crystal  system  functional  remark  result
bare Mo(110) surface  reaction Si(nBu)(OH)3 → Si(nBu)(OH)2* + OH* (Si(nBu)(OH)3 = butyltrihydroxysilane), 1.12 nm² cell  r2SCAN+rVV10  not checked against measurements  reaction energy (from the separated reactants to the adsorbed products, with the surface annealed) -2.58 eV
OH-terminated amorphous Al2O3 (7.2 OH nm⁻²)  C atom (in CH3; bonded to 3 H, and to O of the surface) of reacted CH2 (turned into CH3 (with H from the slab, on O)), coverage 0.90 per nm²  r2SCAN ΔSCF on r2SCAN+rVV10 geometries  not checked against measurements; one small patch, and a learned potential made the glass; the surface is metastable, as it has a lower form; other products may be lower  core-level C 1s binding-energy shift (relative to C bonded to 4 H in gaseous CH4) 0.87 eV; initial-state part of the C 1s shift (relative to C bonded to 4 H in gaseous CH4) 2.10 eV; final-state (screening) part of the C 1s shift (relative to C bonded to 4 H in gaseous CH4) -1.23 eV
N2H4/NiAl(110) adsorption system with a bare substrate  coverage 1.08 per nm², intact  rev-vdW-DF2  the same calculation in r2SCAN+rVV10 missed its lab check  adsorption energy (negative if bound) -1.07 eV
aqueous cleavage of the Si-C bond of Si(OH)3-CH2SiH3 (a cluster model of SiC or SiCO) by OH⁻ with N(CH3)4⁺  3 further explicit waters, etchant at 1 mol/L, its parts already together, associative path  r2SCAN-D4/SMD//B3LYP-D4  this method missed its lab check  Gibbs energy of the reactant complex relative to the separated reactants (25 °C) -21.1 kJ/mol; Gibbs energy of the first transition state relative to the separated reactants (Si-O forms, 25 °C) 43.3 kJ/mol; Gibbs energy of the intermediate relative to the separated reactants (adduct, 25 °C) 22.0 kJ/mol; Gibbs energy of the second transition state relative to the separated reactants (Si-C breaks and H transfer, 25 °C) 88.2 kJ/mol; Gibbs energy of the product complex relative to the separated reactants (25 °C) -99.7 kJ/mol
Al–O bond cleavage by Cl⁻ in the aluminum silicate cluster model Al(OH)2(H2O)-OSi(OH)3 in aqueous solution  3 further explicit waters, etchant at 1 mol/L, a path on which the metal first binds the new group  LC-ωPBE-D3(BJ)/SMD//B3LYP-D4  this method missed its lab check; the change with temperature is unreliable; the metal has fewer neighbors than in many solids, so may react far more easily than its film; the metal may hold too few waters; ωB97M-V's barriers on metals are below measured ones; forms with a further bridge, which can be much lower, were left out  log10 of the Eyring rate per bond in s⁻¹ (80 °C, 1 mol/L of etchant) 4.8
Pt_Ir substitutional defect in the outermost plane of the stepped Ir(211) facet  -  RPBE on rescaled rev-vdW-DF2 geometries  the same calculation in rev-vdW-DF2 missed its lab check on pure metals  substitution energy (Pt taken from solid Pt, Ir returned to solid Ir) -0.60 eV; segregation energy (from the like site 4.6 Å deep, negative if this site is favored) -0.87 eV
reaction H2O* + O* → 2 OH* on Si-terminated C54-TiSi2(111)  -  optB88-vdW//rev-vdW-DF2  not checked against measurements  reaction energy (each species adsorbed separately) -0.21 eV
amorphous In-Zn-O with In:Zn = 1:3  O atom (bonded to 4 Zn at 1.91 to 2.04 Å), defect-free, quenched sample 1  r2SCAN  such values missed their lab check; a learned potential made the glass; the sign means little, as η is near 1  quadrupole coupling C_Q of ¹⁷O 2.06 MHz; field-gradient asymmetry η 0.95